Calculated properties

antipolar Pbca phase of ZrO2 with Al and W substituted on 12.5% and 6.25% of the cation sites, respectively, zero stress, one Zr26Al4W2O64 special quasirandom structure (SQS) by HSE06 on r²SCAN+rVV10 geometries (remark: not checked against measurements) → energy difference from the monoclinic phase, E − E_monoclinic 123.7 meV per formula unit
Pr-doped, O-deficient tetragonal ZrO2 (P42/nmc) with Pr on 18.8% of cation sites and compensating vacancies on 4.69% of O sites, zero stress, one Zr26Pr6O61 special quasirandom structure (SQS) by HSE06 on r²SCAN+rVV10 geometries (remark: the same calculation in r2SCAN+rVV10 missed its lab check; the tetragonal cell is distorted, and is tetragonal only on average; nearer to cubic than to tetragonal) → energy difference from the monoclinic phase, E − E_monoclinic -71.5 meV per formula unit
antipolar Pbca phase of ZrO2 with Si and Ti substituted on 6.25% and 6.25% of the cation sites, respectively, zero stress, one Zr28Si2Ti2O64 special quasirandom structure (SQS) by DFT-PBEsol (remark: not checked against measurements; the monoclinic phase is strongly distorted) → energy difference from the monoclinic phase, E − E_monoclinic 72.4 meV per formula unit